Simulation summary

| compound | system | method | remark | Ru 3d5/2 core-electron binding energy (CEBE) from E_F on a scale anchored to one measured line [eV] | Ru 3d5/2 CLS relative to the substrate component [eV] |
|---|---|---|---|---|---|
| clean Ru(0001) | surface Ru atom (bonded to 9 Ru, and to Cl and Al of the adsorbate; level with the adsorbate-free surface's top heavy atom) beside reacted AlMeCl2 (split into CH3AlCl (on Ru) and Cl (on Ru)), surface concentration Γ = 0.99 nm⁻² | PBEsol ΔSCF on r2SCAN+rVV10 geometries | its lab check passed, but had no case like this; other products may be lower | 279.82 | -0.17 |